Computed values

MACE-MPA-0 (machine-learned potential) run on AlTa6SiC4 (P-6m2), neutral Ta monovacancy (site 3 of 3), 48-atom cell, from the pure elements finished: defect formation energy = 4.30 eV
SevenNet-0 (machine-learned potential) run on Mn2Na2AsSb (P4mm), neutral Sb monovacancy, 24-atom cell, from the pure elements finished: defect formation energy = 1.97 eV
rSCAN run on GeSi3 (P3m1), neutral Ge monovacancy, 36-atom cell, Ge-rich (remark: doubtful: it includes the strain energy of another functional's geometry) finished: defect formation energy = 3.47 eV
MACE-MPA-0 (machine-learned potential) run on pyrite-type zinc diselenide, neutral Se-on-Zn antisite defect, 24-atom cell, Zn-rich finished: defect formation energy = 2.52 eV
GGA-PBEsol run on GeSiO4 (C2221), neutral Si vacancy, 24-atom cell, from the pure elements (remark: doubtful: it includes the strain energy of another functional's geometry) finished: defect formation energy = 14.90 eV
GGA-PBE run on PtLi (Pm-3m), neutral N at an interstitial site, 32-atom cell, Pt-rich finished: defect formation energy = 2.03 eV
PET-OMAD-S+D3(BJ) (machine-learned potential) run on Zn3STe2 (P3m1), neutral Te monovacancy (site 2 of 4), 36-atom cell, from the pure elements finished: defect formation energy = 2.88 eV
GGA-PBE run on Sn3In3ZrCa (P4mm), neutral Ca monovacancy, 32-atom cell, from the pure elements finished: defect formation energy = 1.54 eV
PBE+D3(BJ) run on hafnium(IV) telluride (P-3m1), neutral Hf monovacancy, 27-atom cell, Hf-rich finished: defect formation energy = 4.12 eV
optB86b-vdW run on MoWO4 (P-6m2), neutral Mo monovacancy, 24-atom cell, from the pure elements (remark: doubtful: it includes the strain energy of another functional's geometry) finished: defect formation energy = 6.30 eV
GGA-PBE run on PtHfSi (F-43m), neutral Pt monovacancy, 24-atom cell, from the pure elements (remark: doubtful) finished: defect formation energy = 3.06 eV
PBE+D3 run on GeSi5N8 (I-4), neutral N vacancy (next to 1 Ge and 2 Si), 28-atom cell, from the pure elements (remark: doubtful: it includes the strain energy of another functional's geometry) finished: defect formation energy = 4.13 eV
PET-OMAD-S (machine-learned potential) run on TiZrH2 (P-4m2), neutral H monovacancy (next to 4 Ti), 32-atom cell, from the pure elements finished: defect formation energy = 0.97 eV
PET-MAD-S 1.6 (machine-learned potential) run on NbTa3C4 (P-6m2), neutral Nb monovacancy, 32-atom cell, from the pure elements finished: defect formation energy = 4.96 eV
PBE+D3 run on copper zinc tin sulfide (I-4), neutral S-on-Sn antisite defect, 32-atom cell, from the pure elements (remark: doubtful: it includes the strain energy of another functional's geometry) finished: defect formation energy = 3.05 eV
MACE-MPA-0 (machine-learned potential) run on Ga3InO6 (Cm), neutral O monovacancy (site 4 of 6), 30-atom cell, from the pure elements finished: defect formation energy = 4.78 eV
GGA-PBEsol run on ScBiO2Te (Fmm2), neutral Bi-on-Sc antisite, under -2% of biaxial strain in the (110) plane (on the ordered crystal's own axes), 25-atom cell, from the pure elements finished: defect formation energy = 4.86 eV
optB88-vdW run on TiSi2C3 (I-4m2), neutral Ti monovacancy, 54-atom cell, from the pure elements (remark: doubtful: it includes the strain energy of another functional's geometry) finished: defect formation energy = 6.93 eV
GGA-PBE run on CuPt-ordered Ga2PAs (R3m), neutral As-on-Ga antisite (next to 3 As and 1 P), 28-atom cell, from the pure elements (remark: doubtful) finished: defect formation energy = 2.18 eV
GGA-PBEsol run on GaIn2P3 (Imm2), neutral P monovacancy (next to 2 Ga and 2 In), 30-atom cell, from the pure elements finished: defect formation energy = 2.90 eV
r²SCAN run on TiSi2-type titanium digermanide, neutral O at an interstitial site, 36-atom cell, Ge-rich finished: defect formation energy = -0.78 eV
r²SCAN run on Ge7Si3 (Imm2), neutral Ge monovacancy (site 4 of 4), 30-atom cell, Si-rich (remark: doubtful: it includes the strain energy of another functional's geometry) finished: defect formation energy = 3.39 eV
GGA-PBEsol run on SnPbSSe (R3m), neutral Se monovacancy, 28-atom cell, from the pure elements finished: defect formation energy = 2.17 eV
MACE-MPA-0 (machine-learned potential) run on Hf2ZrTiO8 (Pm), neutral O vacancy (next to 2 Hf and 1 Zr), 24-atom cell, from the pure elements finished: defect formation energy = 5.13 eV